Calculated properties

PBE gives orthorhombic Cd1 Hg8 S10 Zn1 (space group No. 21) a ΔH_mix relative to CdHg4S5 (I-4m2) and ZnHg4S5 (I-4m2) of -1.849 meV atom⁻¹.